First-principles data

| Crystal | Case | Theory | Remark | Initial-state Zn 1s core-level binding energy shift relative to the Zn average in the defect-free film [eV] | Initial-state ΔBE(Zn 1s) vs. the same atom without the defect [eV] |
|---|---|---|---|---|---|
| In-Zn-O in the amorphous phase (In:Zn at. ratio 1:5) | Zn atom (bonded to 4 O; 3.07 Å from the defect) at an O vacancy (charge 0; the missing O was bonded to 1 In and 3 Zn; nearest metals In at 2.1 Å, Zn at 2.2 Å, Zn at 2.5 Å, Zn at 2.7 Å and Zn at 3.1 Å) | r2SCAN | not checked against measurements; a learned potential made the glass; it may ionize in a larger cell; with the core hole its sign may differ | 0.27 | 0.02 |
| Ga-Zn-O in the amorphous phase (Ga:Zn at. ratio 1:2) | Zn atom (bonded to 4 O; 2.76 Å from the defect) at interstitial H (charge -1; as a hydroxyl; nearest metals Ga at 2.3 Å, Zn at 2.4 Å, Ga at 2.6 Å, Ga at 2.7 Å and Zn at 2.8 Å) | r2SCAN | not checked against measurements; a learned potential made the glass; it may ionize in a larger cell; metals trap two of the electrons, and in HSE06 such forms are almost never as stable as charge +1; without the cell's charged background, about 0.2 eV higher per unit of positive charge; with the core hole its sign may differ | 0.45 | 0.15 |